Calculated properties

PET-MAD-S 1.6 (machine-learned potential) run on Au3Cu5 (Cmmm) finished: enthalpy of formation = -0.03 eV atom⁻¹